TaZn3 (Pm-3m) / r2SCAN meta-GGA / volume per atom: 14.7 Å3/atom
BaSrTh2V4O12 (Pm, #6) / r²SCAN+U / mass per unit volume: 7.32 g/cc / E_hull (compound itself excluded from the hull): 18 meV per atom
magnesium beryllium oxide (MgBe7O8) (P3m1, #156), (11-20) facet / r2SCAN meta-GGA / ionisation energy: 6.80 eV
W3Ge (Pm-3n) / r²SCAN, with independent particles / optical constant k of the film at 193 nm: 2.67 / film n at 193 nm: 1.99 / thickness giving an optical density (OD) of 3 at a wavelength of 193 nm: 39 nm
Cu3GeO4 (C2/m, #12) / r2SCAN meta-GGA / volume per atom: 11.2 Å3/atom
Sc-Zr-Au compound Sc4ZrAu5 (C2/m, #12), (310) facet / r2SCAN meta-GGA / E_surf: 1.33 J m⁻²
zinc phosphorus triselenide (R-3, #148) / r²SCAN+rVV10 / compression modulus: 32 GPa
Bi3Rh3O11 (P-3m1) / r2SCAN meta-GGA / ΔH_f: -1.01 eV per atom
Mo2CrB6P12 (P-62m, #189), (0001) facet, no spin / r2SCAN meta-GGA / work function φ: 5.57 eV
magnesium manganese oxide (Mg2Mn3O8) (R-3m, #166) / HSE06 hybrid DFT / volume per atom: 10.1 Å3/atom
ordered Zr0.75Ti0.25O2 (P21/c, #14) / r²SCAN+rVV10 / mean refractive index change per unit pressure: 1.02 10⁻³ per GPa / maximum stress-optic coefficient: 8.61 per TPa / maximum acousto-optical figure of merit n⁶p²/(ρv³) for longitudinal sound waves: 1.14 10⁻¹⁵ s³/kg / max. Brillouin FOM (n⁷p²/ρv): 139 10⁻⁹ m² s/kg
Cs2SiP2 (Ibam, #72) / r2SCAN meta-GGA / net magnetization: 0.00 μB per atom
Zn-Ga compound Zn3Ga4 (R-3, #148) / r2SCAN meta-GGA / mass per unit volume: 6.98 g/cc / E_hull (compound itself excluded from the hull): 111 meV per atom / atomisation energy per atom: 2.14 eV per atom / total density of states (TDOS) at E_F: 0.32 per eV per atom
thorium(IV) sulfide (P-3m1, #164), (0001) facet / r²SCAN+rVV10 / E_surf: 0.12 J m⁻²
cadmium nickel oxide (CdNi2O4) (R-3m, #166) / r2SCAN meta-GGA (remark: the magnetic order is undecided) / largest atomic magnetic moment: 1.12 μB / saturation magnetic polarisation J_s: 0.00 T / magnitude of the spin polarisation of the Fermi-level density of states: 0.00 %
Be3Si4CN6 (R3, #146) / r2SCAN meta-GGA / volume per atom: 8.6 Å3/atom
PtSiS (P213, #198) / r²SCAN+rVV10 / modulus of rigidity: 94 GPa / Young's modulus E: 237 GPa
ordered Mg0.75Hg0.25Te (P-43m, #215), temperature: 300 / r²SCAN+rVV10 / LTC in the direction of easiest heat flow at 300 K from the phonon Boltzmann equation at the r2SCAN level: 2.23 W/(m·K) / directionally averaged lattice thermal conductivity κ_l at 300 K for a monoisotopic composition (Peierls–Boltzmann equation, r2SCAN): 2.28 W/(m·K) / Γ_4ph/Γ_total of heat-carrying phonons (r2SCAN+vdW, 300 K): 27 % / MFP below which phonons contribute 50% of κ_lat at 300 K (r²SCAN, BTE): 20.5 nm / r2SCAN phonon thermal conductivity in the a direction at 300 K from Boltzmann transport theory: 2.23 W/(m·K) / lattice thermal conductivity along the b axis at 300 K (BTE, r2SCAN): 2.23 W/(m·K)
CuTe5 (Cmcm) / r²SCAN+rVV10 / mass per unit volume: 6.78 g/cc / E_hull (compound itself excluded from the hull): 64 meV per atom / atomisation energy per atom: 2.71 eV per atom / total density of states (TDOS) at E_F: 0.46 per eV per atom
Mg2Zn2Si3As6S (P1, #1) / r²SCANh, of the electrons alone, at long wavelengths / birefringence: 0.058 / refractive index n: 2.869
HfTiC2 (R-3m) / r2SCAN meta-GGA / ΔH_f: -0.99 eV per atom
NH4In4IBr4 (P-4, #81) / an optimally tuned hybrid (PBE-based) / tuned short-range Fock exchange fraction α: 41.0 % / ⟨r²⟩ − ⟨r⟩² of the Wannier function used for tuning: 2.53 Å²
calcium gallium aluminum oxide (Ca2GaAlO5) (Ima2, #46), (011) facet / r2SCAN meta-GGA (remark: may be polar) / E_surf: 1.57 J m⁻²
scandium sesquitelluride (Fddd, #70), temperature: 300 / derived from AMSET without the carriers' screening of phonons (r²SCAN's bands fitted to HSE06's, with spin-orbit coupling), and from the phonons' Boltzmann equation (r²SCAN) / ZT_max (p-type, T = 600 K, κ_ph scaled from 300 K): 0.3